Computed values

| Formula | System | Method | Remark | Result |
|---|---|---|---|---|
| clean TiN(100) | one impact of a neutral 5 eV Cl atom, incident along the normal, aimed at a point 0.1 Å from the highest Ti atom, on a line that passes 0.10 Å from Ti 0.2 Å below the top and 0.10 Å from N 2.2 Å below the top, slab at 0 K | r2SCAN molecular dynamics | the total energy wasn't well conserved; one trajectory, not a mean | kinetic energy of the atoms that stay (at the run's end, after 379 fs) 2.75 eV; gain in potential energy (at the run's end, after 379 fs) -1.40 eV; energy carried off by the damping that stands for the surrounding solid (at the run's end, after 379 fs) 3.62 eV |
| fluorinated monoclinic HfO2(-111), with 18.3 F per nm² | one impact of a neutral 75 eV Ar atom, incident along the normal, aimed at a point 0.1 Å from the highest atom, which is F, on a line that passes 0.08 Å from F 1.8 Å above the top and 0.69 Å from Hf at the top, slab at 0 K | r2SCAN molecular dynamics | one trajectory, not a mean | kinetic energy of the atoms that stay (at the run's end, after 510 fs) 9.14 eV; gain in potential energy (at the run's end, after 510 fs) 18.01 eV; energy carried off by the damping that stands for the surrounding solid (at the run's end, after 510 fs) 21.63 eV |
| reconstructed β-Si₃N₄(0001) without any termination | one impact of a neutral 5 eV H atom, along the normal, targeting a point 0.1 Å from the highest Si, on a line 0.10 Å from Si 0.6 Å below the top and 1.66 Å from N at the top, slab at 0 K | r2SCAN molecular dynamics | one trajectory, not a mean | kinetic energy of the atoms that stay (at the run's end, after 76 fs) 0.22 eV; gain in potential energy (at the run's end, after 76 fs) 0.25 eV; energy carried off by the damping that stands for the surrounding solid (at the run's end, after 76 fs) 0.04 eV |
| H-Si(100)(2×1) with one Si-H bond on each dimer atom | one impact of a neutral 15 eV Ar atom, impinging along the normal 0.1 Å from the centre of the widest gap in the top atoms, path 1.91 Å from Si at depth 1.2 Å and 0.15 Å from Si at depth 2.5 Å below the top, 0 K substrate | r2SCAN molecular dynamics | one trajectory, not a mean | kinetic energy of the atoms that stay (at the run's end, after 554 fs) 4.00 eV; gain in potential energy (at the run's end, after 554 fs) 6.00 eV; energy carried off by the damping that stands for the surrounding solid (at the run's end, after 554 fs) 4.43 eV |
| Mo(110), with half a layer of O in threefold hollows (2×1) | one impact of a neutral 25 eV Ar atom, incident along the normal, aimed at a point 0.1 Å from the highest atom, which is O, on a line that passes 0.10 Å from O 1.1 Å above the top and 1.65 Å from Mo at the top, slab at 0 K | r2SCAN molecular dynamics | one trajectory, not a mean | kinetic energy of the atoms that stay (at the run's end, after 380 fs) 5.30 eV; gain in potential energy (at the run's end, after 380 fs) 11.47 eV; energy carried off by the damping that stands for the surrounding solid (at the run's end, after 380 fs) 6.99 eV |
| Si₀.₅Ge₀.₅(100)-p(2×2) (clean, buckled dimers) | one impact of a neutral 50 eV Ar atom, perpendicular impact, aimed 0.68 Å laterally from a Ge atom lying 4.4 Å beneath the top and 1.25 Å from a Si atom 5.8 Å beneath the top, 0 K slab | r2SCAN molecular dynamics | the slab is thin for this impact; one trajectory, not a mean | kinetic energy of the atoms that stay (at the run's end, after 549 fs) 4.60 eV; gain in potential energy (at the run's end, after 549 fs) 16.59 eV; energy carried off by the damping that stands for the surrounding solid (at the run's end, after 549 fs) 18.43 eV |